Calculated properties

rhombohedral SbI3 (R-3) by PBE+D3 => computed lowest direct bandgap 2.01 eV; vs experiment: band gap = 2.3 eV
Ag₂WO₄ (Pnn2, #34) by revPBE => maximum Gamma-point phonon wavenumber with the LO-TO correction 864 cm^-1
MoBr₃ (Pmmn, #59) by BLYP (remark: it relaxed far from the starting structure) => Mo spin moment 1.65 μ_B
K₂EuSiSe₅ (P2₁/c, #14) by B3LYP => ΔH_f -1.25 eV/atom